DFT results

2H-aluminum nitride, Si(Al)-Vac(Al) complex, charge 0, spin 1, about C1 symmetry, nucleus: Al with 4 N at 1.87 to 1.89 Å, 1.89 Å from the atom with the most spin by r2SCAN on HSE06 geometries -> quadrupole coupling eQVzz/h of ²⁷Al 3.48 MHz, net spin on the atom (in its Voronoi cell) 0.001 electrons
α-aluminum oxide [R-3c], Mg(Al)-N(O) complex, charge 0, spin 1, about C1 symmetry, nucleus: Al with 5 O at 1.84 to 1.97 Å and 1 N at 1.91 Å, 1.91 Å from the atom with the most spin by HSE06 -> quadrupole coupling eQVzz/h of ²⁷Al -3.97 MHz, field-gradient asymmetry η 0.32, net spin on the atom (in its Voronoi cell) -0.003 electrons, net s spin on the atom (in its PAW sphere) -0.005 electrons, net p spin on the atom (in its PAW sphere) -0.006 electrons, net d spin on the atom (in its PAW sphere) 0.002 electrons